- TiS2 (titanium disulfide) (space group P-3m1), free-standing 2D crystal, 3 monolayers: PBE+D3(BJ) (remark: doubtful) N(E) within ~0.2 eV of E_F 0.143 states/eV per atom
- HfZr2N3 (space group P-3m1), (10-10) surface, 11.1 Å film: DFT (LDA) N(E) within ~0.2 eV of E_F 0.368 states/eV per atom
- hcp Re (space group P63/mmc): DFT (LDA) N(E) within ~0.2 eV of E_F 0.811 states/eV per atom
- face-centered cubic gold(111) surface, film 12.0 angstroms in thickness: DFT-PBEsol N(E) within ~0.2 eV of E_F 0.309 states/eV per atom
- Ta2HfC3, thin film exposing the (001) face, t_film ≈ 10 Å, surface ∥ parent {110}_cubic: WC N(E) within ~0.2 eV of E_F 0.359 states/eV per atom
- AgNi, thin film exposing the (110) face, approx. thickness 8 Å, Au instead of the outermost Ag: DFT-PBE N(E) within ~0.2 eV of E_F 1.401 states/eV per atom, spin polarization near E_F -71.60 %, largest atomic spin magnetic moment 0.481 μB
- TaCr3CN3(11-20) surface (space group P3m1), film 6.9 angstroms in thickness: DFT-PBEsol (remark: doubtful) N(E) within ~0.2 eV of E_F 0.707 states/eV per atom
- Cu3Au-type Ni3Pt(111) surface, film 4.2 angstroms in thickness: DFT (LDA) N(E) within ~0.2 eV of E_F 1.833 states/eV per atom, spin polarization near E_F -77.48 %, largest atomic spin magnetic moment 0.738 μB
- TaTiSi2(11-20) surface (space group P-6m2), film 5.8 angstroms in thickness: DFT-PBEsol N(E) within ~0.2 eV of E_F 0.777 states/eV per atom
- ZrCo2Si2(100) surface (space group I4/mmm), film 3.7 angstroms in thickness: DFT-PBE N(E) within ~0.2 eV of E_F 0.947 states/eV per atom
- AlSb (aluminum antimonide) (space group R-3m), free-standing 2D crystal, 1-layer: r²SCAN+D3(BJ) N(E) within ~0.2 eV of E_F 0.446 states/eV per atom
- PdRuSi4 (space group R-3m): DFT-PBE N(E) within ~0.2 eV of E_F 0.357 states/eV per atom